DFT results

Q: What does r²SCAN give for an In atom (bonded to 5 O at 2.07 to 2.37 Å) in amorphous In-Ga-Zn-O (In:Ga:Zn = 4:2:3) (quenched structure 4, no defects) (remark: such values missed their lab check, which had only other elements; a learned potential made the glass)?
A: The QCC C_Q for In-115 is -128 MHz and the electric field gradient asymmetry parameter is 0.82.

Q: What does transition-state theory on ωB97M-V//r2SCAN+rVV10 give for the reaction OH* + SiMe3(NHSiMe3) → hmds* + H2O (SiMe3(NHSiMe3) = hexamethyldisilazane) on a-HfO2 slab with 6.7 surface OH per nm² (1.19 nm² supercell, gas pressure 10 Pa) (remark: r2SCAN+rVV10 missed its lab check on sticking probabilities; one patch of a glass that a learned potential made; with estimated vibrations)?
A: The log10 of the rate constant from the adsorbed state in s⁻¹ at 250 °C is 1.3.

Q: What does transition-state theory with Eckart tunneling on ωB97M-V//ωB97X-D3(BJ) give for the reaction of Pt(CH2CHCH2)2 with HCl to form Pt(CH2CHCH2)Cl and CH3CHCH2 in the gas phase (remark: this method missed its lab check on rates; a lower saddle may exist)?
A: The base-10 logarithm of the high-pressure-limit probability of reaction per collision at 100 °C is -14.2, the base-10 logarithm of the high-pressure-limit probability of reaction per collision at 200 °C is -12.0, the base-10 logarithm of the high-pressure-limit probability of reaction per collision at 300 °C is -10.5 and the base-10 logarithm of the high-pressure-limit probability of reaction per collision at 400 °C is -9.5.

Task: estimate the r2SCAN+rVV10 result for a surface O atom (bonded to 2 Al, and to Mo of the adsorbate; accepting an H bond from O; 0.1 Å above the adsorbate-free surface's top heavy atom) beside the adsorbed product of the step O-H* + Mo(NtBu)2(NMe2)2 → O-Mo(NtBu)2(NMe2)* + HNMe2 on surface-hydroxylated (0001) α-Al2O3 (areal density of bridging OH = 15.3 nm⁻²) (adsorbed at an areal density of 0.73/nm²) (remark: the product may have lower forms).
Answer: minimum bond distance r_min(O–Al) 1.85 Å, longest O–Al bond length 2.00 Å, bond length between surface O and adsorbate Mo 1.90 Å and H-bond distance as acceptor, measured to the H on the donor O 2.23 Å

Task: estimate the RPBE on r2SCAN+rVV10 geometries result for Ni adatom on free-standing 1H-MoS2 monolayer with a Mo monovacancy (remark: not checked against measurements; leaving the opening costs more).
Answer: penetration barrier through the sheet from the landing site 0.12 eV

Q: What does rev-vdW-DF2 give for free-standing monolayer WSe2 (2H) under 4% biaxial tension (remark: such values missed their lab check)?
A: The E_VBM vs. vacuum is -5.42 eV.

Task: estimate the r2SCAN ΔSCF on r2SCAN+rVV10 geometries result for an O atom (bonded to H and C; donating an H bond to O) of intact adsorbed HCOOH on p(2×1)-O/Mo(110) (0.5 ML, threefold hollow) (adsorbed at an areal density of 0.89/nm²) (remark: not checked against measurements; at best metastable, as a reacted form is lower).
Answer: binding-energy shift ΔEb of the O 1s photoemission peak after adding the work function of the surface without adsorbates, taking O attached to H and C in gas-phase HCOOH as zero -2.37 eV, initial-state part of the O 1s shift (relative to O bonded to H and C in gaseous HCOOH, after adding the adsorbate-free surface's work function) 1.08 eV and final-state (screening) part of the O 1s shift (relative to O bonded to H and C in gaseous HCOOH, after adding the adsorbate-free surface's work function) -3.45 eV

Task: estimate the r2SCAN+rVV10 result for MoO2Cl2 adsorbed on the clean Cu(111) surface (1.14 intact molecules per nm²) (remark: partly dissociated, with a bond stretched by over 18%; at best metastable, as a reacted form is lower in r2SCAN+rVV10).
Answer: total Bader charge summed over the adsorbate atoms, net of nuclear charge -0.84 e and work function change upon adsorption 0.36 eV

Q: What does r2SCAN+rVV10 give for an unsaturated bond on a Si atom bonded to three C atoms, close to the interface of Al2O3 on 4H-SiC(0001) (0.8 Å into the 4H-SiC from interface 1, the Si face, (0001), of 4H-SiC against Al2O3, total charge 0, reaction: Si• + H2O → Si-OH + H) (remark: one path at one site in one model; an end point may not be fully relaxed; the path dips below its end; more than one step, with one saddle converged; not checked against measurements)?
A: The back-reaction barrier, Eb,rev is 0.75 eV.

Q: What does HSE06 on r2SCAN geometries give for a Zn atom (bonded to 4 O; 3.08 Å from the defect) at an O vacancy holding one H (charge -1; as H on metal; the missing O was bonded to 2 Ga and 1 Zn; nearest metals Ga at 1.4 Å, Zn at 1.5 Å, Ga at 2.1 Å, Zn at 3.1 Å and Ga at 3.3 Å) in gallium zinc oxide (amorphous, 2 Ga per 1 Zn) (remark: such values missed their lab check; a learned potential made the glass; metals trap two of the electrons, and in HSE06 such forms are almost never as stable as charge +1)?
A: The ⁶⁷Zn C_Q is -31.6 MHz.

Q: What does r2SCAN+rVV10 give for polar orthorhombic (Pca21) HfO2 with Y on 12.5% of the cation sites and compensating vacancies on 3.12% of the O sites (stress-free, one quasi-random Hf28Y4O62 cell, uniform polarization reversal with the polar and spacer layers swapping roles)?
A: The mean anion–cation relative displacement is 0.479 Å and the path-averaged dynamical charge of the anion is -1.96 e.

Q: What does RPA@PBEsol//r2SCAN+rVV10 give for the reaction HCl(g) → HCl(surface, split or whole) on 2×1-reconstructed Si0.5Ge0.5(100) surface, one H on each dimer atom, after it has adsorbed 0.8 HCl per nm² (in-plane supercell area: 1.23 nm2) (remark: r2SCAN+rVV10 missed its lab check on metals; a rebuilt layer, which a real surface needn't reach; one random arrangement of the alloy)?
A: The coverage-averaged reaction energy, 0 → this coverage is -0.83 eV.

Q: What does r2SCAN+rVV10 give for interstitial H in monoclinic As2Se3 [P21/c]?
A: The QTAIM charge of the H atom with the defect in the +1 charge state is 0.01 e and the QTAIM charge of the H atom with the defect in the -1 charge state is -0.24 e.

Task: estimate the HSE result for an O atom (bonded to 3 Al at 1.78 to 1.85 Å; 2.5 Å from the defect's centre; 0.7 Å into the amorphous Al2O3 from the interface) at interstitial H (charge -1; 0.3 Å into the amorphous SiO2 from the interface) in a stack of amorphous Al2O3/amorphous SiO2 heterostructure (remark: one small model of the interface; includes a wider rearrangement of the stack; atoms move off their sites).
Answer: ground-state IAO charge of O -0.91 e

Q: What does r2SCAN+rVV10 give for the reaction C=C + HF → C(F)-CH of one molecule with one C=C bond in C96H54 model of a-C:H at 36 at% H (at one 1.37 Å bond picked for a low product, with the attacked C bonded to 1 H and 2 C, and the double bond's other C to 3 C at angles of 108° and 127° to the bond) (remark: not checked against measurements; the glass is a bond-switching model)?
A: The reactant complex energy with respect to the isolated molecule and the empty glass is -0.42 eV.

Q: What does HSE give for Si dangling-bond defect backed by Ge, O and Si, one each, near the interface of HfO2/SiO2 on Si0.5Ge0.5(001) strained to Si (0.7 Å into the Si0.5Ge0.5 from interface 1, the upper (001) face of Si0.5Ge0.5 against SiO2, total charge 0, reaction: Si• + H2 → Si-H + H) (remark: one path at one site in one model; the released atom ends up bonded, not free; this method missed its lab check)?
A: The initial-state energy relative to the isolated neutral dangling bond and gas-phase H2 is 0.14 eV, the energy at the top of the minimum-energy path relative to the unreacted neutral dangling bond and isolated H2 is 1.04 eV, the relative energy of the final state (zero: separated neutral dangling bond and H2 gas molecule) is 0.32 eV and the ΔE(∞), reactants and products each at infinite separation is 1.01 eV.

Q: What does r²SCAN give for the 4H polytype of SiC (P6₃mc) with aluminum substituted for 6.25% of its silicon atoms (3.0×10²¹ dopants per cm³) (periodic array of neutral dopants, site beside 4 C (hexagonal), at the undoped r2SCAN lattice, site symmetry 3m) (remark: not checked against measurements; another form is close in energy, and other methods may prefer it)?
A: The Δ(E_VBM − EF) on switching on spin-orbit coupling for the pristine host in the rigid-band approximation (RBA) at the same p-type carrier density is 0.004 eV.

Q: What does a collision-limit estimate on r2SCAN-D4//PBE0-D3(BJ) give for the gas-phase reaction Mg(nPr)2 → Mg(nPr) + nPr (remark: not checked against measurements)?
A: The upper-bound log10 k(p→∞) at 200 °C, with k in s⁻¹ is -3.2, the upper-bound log10 k(p→∞) at 300 °C, with k in s⁻¹ is 0.9 and the upper-bound log10 k(p→∞) at 400 °C, with k in s⁻¹ is 3.7.

Q: What does HSE06 + Boltzmann transport with a constant mean free path give for ScPtIn [No. 189] (cell and coordinates from the r²SCAN meta-GGA) (remark: the same calculation in r2SCAN missed its lab check; so anisotropic that a polycrystal's value can lie far from the mean)?
A: The 1/(e·abs(mean RH)) at 295 K is 1.80 ×10²² cm⁻³ and the μH/λ at 295 K (mean free path λ in nm) is 2.35 cm²/Vs.

Task: estimate the rev-vdW-DF2 result for the silicon atom adsorbed on the (0001) surface of ruthenium (lowest-energy site at a coverage of 1.7 Si/nm²).
Answer: lowest of the three vibrational frequencies of Si (host atoms fixed) 205 cm-1, middle of the three vibrational frequencies of Si (host atoms fixed) 207 cm-1 and highest of three vibrational eigenfrequencies with only the Si atom free to move 333 cm-1

Q: What does B2GP-PLYP-D3(BJ)//ωB97X-D3(BJ) give for gaseous GaFCl (name: chlorofluorogallium) (remark: not checked against measurements)?
A: The vertical ionisation energy (VIE) is 9.78 eV, the ionization energy (adiabatic) is 8.61 eV, the VEA is 2.37 eV, the EA_ad is 2.95 eV and the VDE (anion) is 3.49 eV.

Q: What does HSE06 on r2SCAN geometries give for an O atom (bonded to 2 In, 1 Ga and 1 Zn; 2.57 Å from the defect) at an O vacancy holding one H (charge +1; as H on metal; the missing O was bonded to 1 In, 1 Ga and 2 Zn; nearest metals Zn at 1.7 Å, Zn at 1.9 Å, Ga at 2.2 Å, In at 2.5 Å and Zn at 3.1 Å) in reduced-density amorphous InGaZnO4 (ρ = 4.75 g cm⁻³) (remark: such values missed their lab check; a learned potential made the glass)?
A: The ¹⁷O quadrupole coupling constant (C_Q) is 4.93 MHz.

Task: estimate the ωB97M-V//ωB97X-D3(BJ) result for gaseous GaCl2(PMe3) (name: dichloro(trimethylphosphine)gallium) (remark: not checked against measurements).
Answer: ionization energy (adiabatic) 5.98 eV

Q: What does r2SCAN+rVV10//rev-vdW-DF2 give for the reaction SiH3Cl* → SiH3* + Cl* on Ru/Si-terminated CsCl-type RuSi(110) (remark: not checked against measurements)?
A: The ΔrE for separately adsorbed species is 0.43 eV.